Calculated properties

α-cristobalite SiO2(101) with 4.9 single silanols per nm², band of the symmetric C-H stretch of CH3 bonded to C (2 modes per cell) at the reacting site after the step O-SiMe3* + AlMe2(OiPr) → O-AlMe(OiPr)* + SiMe4 (earlier: SiMe3(NMe2) binds at O-H and loses NMe2 as HNMe2), 1.6 nm² cell | r2SCAN+rVV10 (remark: such values missed their lab check in r2SCAN+rVV10; the product may have lower forms) | lowest harmonic frequency in the band: 3012 cm^-1 | highest harmonic frequency in the band: 3017 cm^-1
H-passivated Si(100)-2×1 surface made up of H–Si–Si–H dimers, band of the skeletal bend at CH bonded to two C and Hf (the 2nd highest in wavenumber of 3 such; 2 modes per cell) at the reacting site after the step Si-H* + Hf(MeCp)2Me(OMe) → Si-Hf(MeCp)2(OMe)* + CH4, 1.2 nm² surface cell | r2SCAN+rVV10 (remark: the product may have lower forms) | lowest harmonic frequency in the band: 621 cm^-1 | highest harmonic frequency in the band: 625 cm^-1